Calculated properties

NbTa2Si6 in C222, no. 21 (-1.5% equibiaxial strain in (001), other strain components zero) was studied in DFT (PBE), where its nearest-neighbor distance averaged over all atoms equals 2.573 Å, its shortest Nb–neighbor distance in the first coordination shell equals 2.601 Å and its longest Nb bond length in the first coordination shell equals 2.794 Å. brookite titania ([010]–[001] shear strain: +5.4%) was studied in r2SCAN meta-GGA, where its nearest-neighbor distance averaged over all atoms equals 1.882 Å, its shortest O–neighbor distance in the first coordination shell equals 1.866 Å and its longest O bond length in the first coordination shell equals 2.138 Å. Within DFT (PBE), LuYAl2O6 in P-3m1 (on the lattice of LaYAl2O6) is found to have a nearest-neighbor distance averaged over all atoms of 1.982 Å and an average distance from the Lu site to its 6 nearest neighbors of 2.302 Å. Within DFT (PBEsol), ZrHfSi2O8 in I-4m2, no. 119 (under uniaxial strain of -2.4% in the [100] direction, other dimensions fixed) is found to have a nearest-neighbor distance averaged over all atoms of 1.697 Å, a shortest O–neighbor distance in the first coordination shell of 1.622 Å and a longest O bond length in the first coordination shell of 1.625 Å. Within DFT (PBEsol), Co3Ti3Ge2Si in P-6, no. 174 (+2% equibiaxial strain in (0001), other strain components zero) is found to have a nearest-neighbor distance averaged over all atoms of 2.429 Å, a shortest Ti–neighbor distance in the first coordination shell of 2.582 Å and a longest Ti bond length in the first coordination shell of 2.710 Å. TiZrCa2O6 in Amm2, no. 38 (lattice parameters set to Pb2ZrTiO6 values) was studied in DFT (PBEsol), where its nearest-neighbor distance averaged over all atoms equals 1.993 Å and its average distance from the Ca site to its 5 nearest neighbors equals 2.484 Å. MgZnGa4O8 in F-43m (on the lattice of MgZnAl4O8) was studied in DFT (PBE), where its nearest-neighbor distance averaged over all atoms equals 1.926 Å and its average distance from the Ga site to its 6 nearest neighbors equals 1.964 Å. Within DFT (PBE), AlIn6BN2P6 in Imm2, no. 44 (under uniaxial strain of +2.25% in the [010] direction, other dimensions fixed) is found to have a nearest-neighbor distance averaged over all atoms of 2.195 Å, a shortest N–neighbor distance in the first coordination shell of 2.215 Å and a longest N bond length in the first coordination shell of 2.263 Å. Within PBE+D3(BJ), a two-dimensional crystal of Sn2Se3Te is found to have a nearest-neighbor distance averaged over all atoms of 2.771 Å, an out-of-plane distance between the outermost atoms of 9.570 Å, a unit-cell parameter a of 3.873 Å and an average distance from the Sn site to its 6 nearest neighbors of 2.787 Å. Within DFT (PBE), Nb2AsP in Pc, no. 7 (-2.25% equibiaxial strain in (001), other strain components zero) is found to have a nearest-neighbor distance averaged over all atoms of 2.529 Å, a shortest As–neighbor distance in the first coordination shell of 2.541 Å and a longest As bond length in the first coordination shell of 2.572 Å. NiRuGe2 in P21, no. 4 (+1.5% equibiaxial strain in (010), other strain components zero) was studied in DFT (PBE), where its nearest-neighbor distance averaged over all atoms equals 2.457 Å, its shortest Ru–neighbor distance in the first coordination shell equals 2.475 Å and its longest Ru bond length in the first coordination shell equals 3.062 Å. A two-dimensional crystal of Sn3ZrS8 (isotropic in-plane strain of +1.2%) was studied in r2SCAN meta-GGA, where its nearest-neighbor distance averaged over all atoms equals 2.578 Å, its out-of-plane distance between the outermost atoms equals 2.937 Å, its shortest Zr–neighbor distance in the first coordination shell equals 2.576 Å and its longest Zr bond length in the first coordination shell equals 2.630 Å. IrMgBa2O6 in Fm-3m, no. 225 (lattice parameters set to Sr2MgIrO6 values) was studied in DFT (PBE), where its nearest-neighbor distance averaged over all atoms equals 2.124 Å and its average distance from the Ba site to its 12 nearest neighbors equals 2.813 Å. Bi2HfCd in R-3m, no. 166 (lattice parameters set to CdTiBi2 values) was studied in DFT (PBEsol), where its nearest-neighbor distance averaged over all atoms equals 2.978 Å and its average distance from the Hf site to its 6 nearest neighbors equals 2.952 Å. Within DFT (PBEsol), LiPbSi in P63/mmc (on the lattice of LiPbGe) is found to have a nearest-neighbor distance averaged over all atoms of 2.942 Å and an average distance from the Si site to its 11 nearest neighbors of 3.124 Å. V2STe2 in P3m1 (-3.6% biaxial strain in the (0001) plane, other dimensions held) was studied in DFT (PBE), where its nearest-neighbor distance averaged over all atoms equals 2.464 Å, its shortest V–neighbor distance in the first coordination shell equals 2.125 Å and its longest V bond length in the first coordination shell equals 2.690 Å.